r2SCAN predicts that Sn5GeN8 (Pm) has an average distance from Ge to its 4 nearest neighbors of 1.895 Å and an average distance from Sn to its 4 nearest neighbors of 2.033 Å.

SCAN gives neutral Liᵢ in InGaAl₂O₆ (R3) (supercell size: 40 atoms, reference: pure elements) (remark: doubtful: it includes the strain energy of another functional's geometry) a ΔE_f of 1.32 eV.